According to r2SCAN+rVV10, cubic Os₂Fe₂Hg₃BaO₁₂ [No. 201] (remark: the magnetic order is undecided) has a largest atomic moment of 3.82 μB and a magnetisation of 0.00 T.
According to r2SCAN+U, FeMoO3 [R3c] (remark: the magnetic order is undecided) has a largest atomic moment of 3.86 μB, a magnetisation of 0.00 T and a lead of parallel spins over the best other order of -203 meV per magnetic atom.
According to r2SCAN+rVV10, orthorhombic Co₂LaAs₃ [No. 57] (remark: the magnetic order is undecided) has a largest atomic moment of 1.05 μB, a magnetisation of 0.10 T, a size of the spin polarisation at Fermi level of 10 % and a lead of parallel spins over the best other order of -22 meV per magnetic atom.
At the r2SCAN+U+rVV10 level, rhombohedral VInI₃ [No. 161] shows a largest atomic moment of 2.70 μB, a magnetisation of 0.00 T and a lead of parallel spins over the best other order of -7 meV per magnetic atom.
According to r2SCAN, rhombohedral Sc₄N [No. 166] (remark: the magnetic order is undecided) has a largest atomic moment of 0.45 μB, a magnetisation of 0.23 T, a size of the spin polarisation at Fermi level of 15 % and a lead of parallel spins over the best other order of 1 meV per magnetic atom.
According to r2SCAN+U, trigonal MnZnO₂ [No. 156] has a largest atomic moment of 3.98 μB, a magnetisation of 0.00 T and a lead of parallel spins over the best other order of -111 meV per magnetic atom.
According to r2SCAN+U+rVV10, tetragonal Nb₂TiO₆ [No. 136] has a largest atomic moment of 0.73 μB, a magnetisation of 0.22 T, a size of the spin polarisation at Fermi level of 96 % and a lead of parallel spins over the best other order of 11 meV per magnetic atom.
At the r2SCAN+U level, Ca3Co2O5 [Pmn21] shows a largest atomic moment of 2.48 μB, a magnetisation of 0.00 T and a lead of parallel spins over the best other order of -43 meV per magnetic atom.
According to r2SCAN, trigonal Cr₅Ge [No. 164] has a largest atomic moment of 2.82 μB, a magnetisation of 0.30 T and a size of the spin polarisation at Fermi level of 99 %.
At the r2SCAN level, tetragonal AuNi₂ [No. 129] (remark: the magnetic order is undecided) shows a largest atomic moment of 0.79 μB, a magnetisation of 0.00 T, a size of the spin polarisation at Fermi level of 0.00 % and a lead of parallel spins over the best other order of -1 meV per magnetic atom.
According to r2SCAN+U, NiGeWO6 [Pbcn] has a largest atomic moment of 1.70 μB, a magnetisation of 0.00 T and a lead of parallel spins over the best other order of -4 meV per magnetic atom.
At the r2SCAN level, orthorhombic Cu₂SrO₃ [No. 65] shows a largest atomic moment of 0.51 μB, a magnetisation of 0.00 T and a lead of parallel spins over the best other order of -105 meV per magnetic atom.
At the r2SCAN level, orthorhombic Pt₃Ni₂ [No. 71] shows a largest atomic moment of 0.99 μB, a magnetisation of 0.50 T, a size of the spin polarisation at Fermi level of 58 % and a lead of parallel spins over the best other order of 24 meV per magnetic atom.
At the r2SCAN level, La6NbNi [P21/m] (remark: the magnetic order is undecided) shows a largest atomic moment of 0.06 μB, a magnetisation of 0.02 T, a size of the spin polarisation at Fermi level of 10 % and a lead of parallel spins over the best other order of 1 meV per magnetic atom.
At the r2SCAN+U level, rhombohedral TcNiO₃ [No. 148] (remark: the magnetic order is undecided) shows a largest atomic moment of 1.64 μB, a magnetisation of 0.00 T and a lead of parallel spins over the best other order of -175 meV per magnetic atom.
At the r2SCAN level, orthorhombic Cr₂AlLa₂N₅ [No. 65] shows a largest atomic moment of 1.99 μB, a magnetisation of 0.00 T, a size of the spin polarisation at Fermi level of 0.00 % and a lead of parallel spins over the best other order of -85 meV per magnetic atom.
According to r2SCAN+rVV10, monoclinic GaMn₂AgTe₄ [No. 5] has a largest atomic moment of 4.19 μB, a magnetisation of 0.00 T and a lead of parallel spins over the best other order of -356 meV per magnetic atom.
According to r2SCAN+rVV10, orthorhombic InCr₂As₃ [No. 36] has a largest atomic moment of 3.04 μB, a magnetisation of 0.00 T, a size of the spin polarisation at Fermi level of 0.00 % and a lead of parallel spins over the best other order of -9 meV per magnetic atom.
At the r2SCAN+U+rVV10 level, monoclinic MoW₂O₇ [No. 13] shows a largest atomic moment of 1.58 μB, a magnetisation of 0.00 T and a lead of parallel spins over the best other order of -107 meV per magnetic atom.
According to r2SCAN, LiGd4H3Cl8 [Pm] (remark: the magnetic order is undecided) has a largest atomic moment of 6.88 μB, a magnetisation of 0.00 T and a lead of parallel spins over the best other order of -19 meV per magnetic atom.
According to r2SCAN, tetragonal MnSe [No. 129] has a largest atomic moment of 4.11 μB, a magnetisation of 0.00 T and a lead of parallel spins over the best other order of -352.5 meV per magnetic atom.
At the r2SCAN+U level, tetragonal Tc₂WO₆ [No. 136] shows a largest atomic moment of 1.59 μB, a magnetisation of 0.00 T and a lead of parallel spins over the best other order of -107 meV per magnetic atom.
According to r2SCAN, rhombohedral AlCo₃Y₂ [No. 166] has a largest atomic moment of 1.72 μB, a magnetisation of 0.45 T, a size of the spin polarisation at Fermi level of 19 % and a lead of parallel spins over the best other order of 9 meV per magnetic atom.
At the r2SCAN level, CaFeC2 [Amm2] shows a largest atomic moment of 2.30 μB, a magnetisation of 0.00 T and a lead of parallel spins over the best other order of -15 meV per magnetic atom.
At the r2SCAN+U level, Sm2Cu3O6 [C2/m] (remark: 4f moments left out) shows a largest atomic moment of 0.61 μB, a magnetisation of 0.00 T and a lead of parallel spins over the best other order of -47 meV per magnetic atom.
At the r2SCAN+U+rVV10 level, NiZrF7 [P21] shows a largest atomic moment of 2.22 μB, a magnetisation of 0.00 T and a lead of parallel spins over the best other order of -1 meV per magnetic atom.
According to r2SCAN+rVV10, monoclinic Ru₂CuOI₆ [No. 7] (remark: the magnetic order is undecided) has a largest atomic moment of 0.71 μB, a magnetisation of 0.03 T and a size of the spin polarisation at Fermi level of 49 %.
According to r2SCAN, CaMnBeP2 [P21/m] has a largest atomic moment of 3.74 μB, a magnetisation of 0.00 T and a lead of parallel spins over the best other order of -343 meV per magnetic atom.
According to r2SCAN+U, monoclinic Fe₃Li₅O₈ [No. 5] (remark: the magnetic order is undecided) has a largest atomic moment of 3.94 μB, a magnetisation of 0.25 T and a lead of parallel spins over the best other order of -16 meV per magnetic atom.
At the r2SCAN level, orthorhombic CoFe₃B₃ [No. 63] shows a largest atomic moment of 2.38 μB, a magnetisation of 1.41 T, a size of the spin polarisation at Fermi level of 43 % and a lead of parallel spins over the best other order of 45 meV per magnetic atom.
At the r2SCANh level, trigonal Tc₃La₂O₉ [No. 165] shows a largest atomic moment of 1.63 μB, a magnetisation of 0.00 T and a lead of parallel spins over the best other order of -282 meV per magnetic atom.
At the r2SCAN level, orthorhombic VMg₂O₄ [No. 74] shows a largest atomic moment of 0.76 μB, a magnetisation of 0.00 T and a lead of parallel spins over the best other order of -15 meV per magnetic atom.